First-principles data

Sc3PtAg2 in Cmmm; DFT (r2SCAN); plasma frequency ωp 4.32 eV; Fermi velocity vF (rms) 4.62 ×10⁵ m/s; λ × ρ0 12.9 ×10⁻¹⁶ Ω m²; ħω_p,min 3.98 eV; maximum plasma energy ħω_p 4.60 eV; electrical resistivity times electron mean free path (ρ·λ) for transport along the best axis 11.3 ×10⁻¹⁶ Ω m²
Ba2InTiSe5 in Cmc2_1; r2SCAN+rVV10; K/G 1.75; longitudinal acoustic velocity 3.72 km/s; transverse sound velocity 2.12 km/s; average sound speed v_avg 2.36 km/s; T_Debye 231 K; lower limit of lattice thermal conductivity 0.48 W/(m K)
Ca8Pt2Zn in Cm; DFT (r2SCAN); density of states at the Fermi level 0.71 per eV per atom
Ba6PdAu in P-31c; DFT (r2SCAN); magnetization 0.012 T; spin polarisation P(EF) 1 %
TlRa2SbO6 in Fm-3m; DFT (r2SCAN); first-neighbor distance r(Sb–O) 2.00 Å; first-neighbor distance r(Tl–O) 2.26 Å; first-neighbor distance r(Ra–O) 3.01 Å
GaCr5Se8 in F-43m; r2SCAN with spin–orbit coupling; spin magnetization 0.66 T
KVSbI6 in P312; r2SCAN+U+rVV10; volume per atom 41.0 Å3/atom
Ba2ZnPN in P21/m; r2SCAN+rVV10; hole effective mass along b 0.16 m₀; mh* (2° from c) 1.0 m₀; valence-band hole effective mass at an angle of 2° to the reciprocal axis a* 33 m₀
Ag6PdF8 in P-31m; DFT (r2SCAN); K/G 4.53; longitudinal acoustic velocity 3.35 km/s; transverse sound velocity 1.38 km/s; average sound speed v_avg 1.56 km/s; T_Debye 191 K; lower limit of lattice thermal conductivity 0.57 W/(m K)
AsPS4 in P-1; r2SCAN with spin–orbit coupling; energy separation of the spin-split valence bands 0.00 meV; valence-band spin-splitting coefficient α 0.00 eV Å; spin splitting of the conduction band 0.00 meV; linear spin-splitting coefficient of the conduction band 0.00 eV Å
NaFe2(SO3)2(OH)·H2O in P-1; r2SCAN+U+rVV10; hole mass mh along the layers 33 m₀; density-of-states mass md* for holes 9.4 m₀; effective DOS Nv (T = 300 K) 7.3e+20 per cm³; splitting between the top valence band and the next same-spin band 0.13 eV; ΔE to VB top of opposite spin 0.32 eV
C4H20B20Te4 in P-1; r2SCAN+rVV10; first-neighbor distance r(H–B) 1.18 Å; distance between nearest carbon atoms 1.69 Å; first-neighbor distance r(C–Te) 2.17 Å
Sr2Ag5Ga3 in P-4m2; DFT (r2SCAN); first-neighbor distance r(Ag–Ga) 2.58 Å; distance between nearest gallium atoms 2.64 Å; distance between nearest silver atoms 2.78 Å; first-neighbor distance r(Sr–Ag) 3.35 Å
Pd8Bi2As in C2/m; DFT (r2SCAN); As 4s orbital occupancy per atom 1.6; centroid of the occupied As 4s PDOS (EF = 0) -12.14 eV; As 4p orbital occupancy per atom 3.4; centroid of the occupied As 4p PDOS (EF = 0) -4.97 eV
AgSbTeSe in Cm; r2SCAN+rVV10; DOS at the Fermi level (SOC included) 0.02 per eV per atom
Li2Ti2CoIrGe2 in P-4m2; r2SCAN shifted to the HSE06 gap; computed blueshift of the absorption onset from the bandgap 0.42 eV; optical absorption edge at 10 μm⁻¹ (direct transitions only) 2.18 eV; α_direct at λ = 589 nm 3.3 per μm; limiting efficiency of a 0.5-micrometre-thick solar cell based on the direct absorption spectrum 16.2 %
TiTeSe in P2_1/m; r2SCAN+rVV10; Ti-3d N(EF) per eV per Ti atom 0.59; Te-5s N(EF) per eV per Te atom 0.005; Te-5p N(EF) per eV per Te atom 0.12; Se-4p N(EF) per eV per Se atom 0.078
Mg(NH3)2I2 in C2/m; r2SCAN+rVV10; modulus of rigidity 8.8 GPa; modulus of elasticity 22.4 GPa; Poisson ratio 0.27; ρ 3.13 g/cc; bulk modulus (K) 16.1 GPa; universal anisotropic index 0.49
InCrSbF6 in P1; r2SCAN+U+rVV10; Weiss constant θ 1.4 K
Ti2Pd2Cu2InAl in P-4m2; DFT (r2SCAN); Ti-3d N(EF) per eV per Ti atom 1.21; Pd-4d N(EF) per eV per Pd atom 0.19; Cu-3d N(EF) per eV per Cu atom 0.16; In-5s N(EF) per eV per In atom 0.013; In-5p N(EF) per eV per In atom 0.19; Al-3p N(EF) per eV per Al atom 0.31
Cs4Y3PaS8 in R-3m; r2SCAN+rVV10; Cs 5p orbital occupancy per atom 5.9; centroid of the occupied Cs 5p PDOS (EF = 0) -10.62 eV; Y 4d orbital occupancy per atom 1.8; Pa 6d orbital occupancy per atom 2.5; Pa 5f orbital occupancy per atom 1.8; centroid of the occupied Pa 5f PDOS (EF = 0) -1.80 eV
Sr3Mg2In in P-3m1; DFT (r2SCAN); volume per atom 35.3 Å3/atom
CaSn5Te6 in C2/m; r2SCAN+rVV10; E_f -0.54 eV per atom
La4AuTe2Se in P2/m; r2SCAN+rVV10; La 5d orbital occupancy per atom 2.2; centroid of the occupied La 5d PDOS (EF = 0) -2.55 eV; La 4f orbital occupancy per atom 0.2; centroid of the occupied La 4f PDOS (EF = 0) -2.43 eV; Au 5d orbital occupancy per atom 9.5; centroid of the occupied Au 5d PDOS (EF = 0) -5.10 eV